We ran r2SCAN+rVV10 on a slab model of the monoclinic Hf₀.₅Zr₀.₅O₂ (110) surface (P21/c, free-standing, 5 cation layers) (interleaved Hf and Zr atomic planes, adsorbate-free) (remark: the same calculation in HSE06 missed its lab check; the k-mesh can miss a band edge) and found that its bulk-referenced ionization potential on the side with the higher vacuum level is 6.26 eV and its E_vac − E_VBM(bulk) on the side with the lower vacuum level is 6.16 eV.

We ran r2SCAN+rVV10 on a free-standing (100) film of 6 cation layers cut from non-polar orthorhombic (Pbcn) HfO2 (indexed on a 4.9 × 5.7 × 5.2 Å cell, bare) (remark: not checked against measurements; the k-mesh can miss a band edge) and found that its ionization energy averaged over both surfaces is 7.70 eV, its electron affinity averaged over both surfaces is 3.17 eV and its calculated energy band gap (counting any surface states) is 4.53 eV.

We ran HSE06 on r2SCAN+rVV10 geometries on an unsupported (111) nanosheet of 3 cation layers taken from the cubic P4̄3m polymorph of ZrO₂ (bare slab, symmetry preserved) (remark: this method missed its lab check; keeps its phase only while its symmetry is held; the k-mesh can miss a band edge) and found that its bulk-referenced ionization potential on the side with the higher vacuum level is 8.33 eV and its E_vac − E_VBM(bulk) on the side with the lower vacuum level is 8.28 eV.